We ran r2SCAN on HSE06 geometries on Nb on Hf's site next to a vacancy of O in monoclinic HfO2 in P21/c (charge -1, spin 1, on the O site with 4 Hf at a mean 2.20 Å, about C1 symmetry, nucleus: O with 3 Hf at 2.14 to 2.17 Å and 1 Nb at 2.24 Å, 2.24 Å from the atom with the most spin) and found that its integrated spin magnetization in the atom's Voronoi volume is 0.066 electrons.

When Nb_{Si} in 4H-carborundum (4H polytype, charge -1, spin 1, on the quasi-cubic site of Si, about C3v symmetry, nucleus: Si with 4 C at 1.85 to 1.91 Å, 3.3 Å from the atom with the most spin, mean of 3 alike) is calculated with PBEsol on HSE06 geometries, the integrated spin magnetization in the atom's Voronoi volume is 0.019 electrons.